Computed values

1. rhombohedral ordered Ge0.4Si0.6 (space group R3m, #160): HSE06 calculated energy band gap 1.08 eV
2. GaAl2BAs4 (space group R3m): PET-OMat-S (machine-learned potential) E_form -0.17 eV/atom
3. orthorhombic Al2ZrO5 (space group Cmcm, #63), +1% biaxial strain in the (001) plane: G0W0+BSE ground-state direct-exciton binding energy 1.212 eV, optical gap (lowest bright exciton) 6.110 eV, BSE refractive index at 589 nm 1.898
4. tetragonal ordered Cd0.5Zn0.5Se0.25Te0.75 (space group P-4m2, #115): Stillinger-Weber (force field) bulk elastic modulus 52 GPa
5. PbCdSTe (space group Cm): r2SCAN frequency of the lowest Γ-point optical mode (negative values denote imaginary frequencies) 25.06 cm^-1
6. zinc-blende aluminum phosphide (space group F-43m, #216), +0.5% biaxial strain in the (110) plane: WC strain-induced change in total energy 0.565 meV atom⁻¹, half-trace of the in-plane stress tensor (compression negative) 0.879 GPa
7. cubic WMnCrAl (space group F-43m, #216): PBEsol net spin moment 0.50 Bohr magnetons per atom
8. tetragonal HgAlInSe4 (space group I-4, #82): PBEsol (remark: doubtful) orientationally averaged electronic relative permittivity ε_r,∞ 8.363, directionally averaged long-wavelength refractive index 2.892
9. trigonal TiIrAl3 (space group P3m1, #156): PBEsol bulk resistivity × MFP, basal plane 19.70 10⁻¹⁶ Ω m², bulk resistivity × MFP, c direction 12.23 10⁻¹⁶ Ω m², polycrystalline Poisson's ratio ν (Hill average) 0.295, v_L (polycrystal) 5.918 km/s, transverse elastic wave velocity in the polycrystal 3.191 km/s, Debye temperature from elastic wave velocities 414.8 K
10. cubic HfNH (space group F-43m, #216): LDA E_form -1.49 eV/atom
11. monoclinic RbCsAg3AuAs2 (space group Cm, #8): r2SCAN E_form -0.26 eV/atom
12. tetragonal Pb4SbBiO (space group I4mm, #107): HSE06 calculated energy band gap 0.00 eV
13. monoclinic GeSSe (space group P21/c, #14): rVV10 electron effective mass 0.60 m₀
14. tetragonal ordered Ga0.5Al0.5Sb (space group I-42d, #122): r2SCAN atomic volume 29.2 Å³ per atom
15. tetragonal Ba4PBiO (space group I4mm, #107): SevenNet-l3i5+D3(BJ) (machine-learned potential) atomic volume 34.9 Å³ per atom
16. AlB3P2As2 (space group Cmm2): PBEsol frequency of the lowest Γ-point optical mode (negative values denote imaginary frequencies) 143.8 cm^-1
17. CaLa2Ir (space group R-3m): r2SCAN atomic volume 38.1 Å³ per atom
18. orthorhombic GaAl2N3 (space group Immm, #71), at 6 GPa: r2SCAN frequency of the lowest Γ-point optical mode (negative values denote imaginary frequencies) 217.8 cm^-1
19. cubic Mo6PtRh (space group Pm-3, #200): PET-OMAD-S (machine-learned potential) v_L (polycrystal) 5.670 km/s, transverse elastic wave velocity in the polycrystal 2.759 km/s, Debye temperature from elastic wave velocities 373.6 K
20. rhombohedral MgCd3Zn3Se7 (space group R3m, #160): revM11 (remark: doubtful: the k-mesh, or the interpolation on it, may be too coarse) calculated energy band gap 10.24 eV
21. hexagonal ordered MoAs0.4P0.6 (space group P-6m2, #187): PET-OMat-S (machine-learned potential) frequency of the lowest Γ-point optical mode (negative values denote imaginary frequencies) 87.91 cm^-1
22. cubic AgZrRuRh (space group F-43m, #216), on the lattice of MgZrRuRh: HSEsol N(E) within ~0.2 eV of E_F 0.824 states/eV per atom, Fermi-surface average of v_F 3.689 10⁵ m/s
23. tetragonal KNaO (space group P4/nmm, #129): HSE06 calculated energy band gap 3.84 eV
24. hexagonal Y3CoAl3Si2 (space group P-62m, #189): PBEsol bulk elastic modulus 102 GPa